[r2SCAN] Sc2Ga3 (No. 43): formation energy from the elements = -0.64 eV/atom
[r2SCAN] Ba(ClO4)2 (Fddd): formation energy from the elements = -0.74 eV/atom [experimental value: Ba(ClO4)2 (phase not stated): formation enthalpy = -809.8 kJ/mol (298 K)]